## Mo(s) formation from MoO<sub>2</sub>Cl<sub>2</sub>(g) and 3 H<sub>2</sub>(g) with 2 HCl(g) and 2 H<sub>2</sub>O(g) as by-products
r2SCAN+rVV10//rev-vdW-DF2 results
remark: this method missed its lab check, putting depositions too far uphill
electronic reaction energy: 0.32 eV
reaction free energy with each gas at 1 bar (200 °C): 0.53 eV
reaction free energy with each gas at 1 bar (300 °C): 0.50 eV
reaction free energy with each gas at 1 bar (400 °C): 0.48 eV

## reaction RhCl(CO)2(g) + Al(CH3)3(g) → Rh(s) + Al(CH3)2Cl(g) + 2 CO(g) + CH3(g)
RPBE//rev-vdW-DF2 results
remark: this method missed its lab check, putting depositions too far uphill
electronic reaction energy: 1.31 eV
reaction free energy with each gas at 1 bar (200 °C): -0.07 eV
reaction free energy with each gas at 1 bar (300 °C): -0.32 eV
reaction free energy with each gas at 1 bar (400 °C): -0.57 eV

## the reaction Ru(EtCp)(dmpd)(g) + chd(g) → Ru(s) + cyclo[C(CHCH3)CHCHCHCH](g) + cyclo[CH2CH2CH2CH2CHCH](g) + 2 CH3CCH(g) + 1/2 C2H4(g), chd: 1,3-cyclohexadiene, dmpd: 2,4-dimethylpentadienyl
r2SCAN+rVV10//rev-vdW-DF2 results
remark: this method missed its lab check, putting depositions too far uphill
electronic reaction energy: 3.99 eV
reaction free energy with each gas at 1 bar (200 °C): 1.54 eV
reaction free energy with each gas at 1 bar (300 °C): 1.08 eV
reaction free energy with each gas at 1 bar (400 °C): 0.62 eV

## reaction Ir(EtCp)(cod)(g) + 2 chd(g) → Ir(s) + cyclo[C(CHCH3)CHCHCHCH](g) + 10/3 C6H6(g) + 9/2 H2(g), chd: 1,3-cyclohexadiene, cod: 1,5-cyclooctadiene
r2SCAN+rVV10//rev-vdW-DF2 results
remark: this method missed its lab check, putting depositions too far uphill
electronic reaction energy: 1.50 eV
reaction free energy with each gas at 1 bar (200 °C): -3.33 eV
reaction free energy with each gas at 1 bar (300 °C): -4.12 eV
reaction free energy with each gas at 1 bar (400 °C): -4.93 eV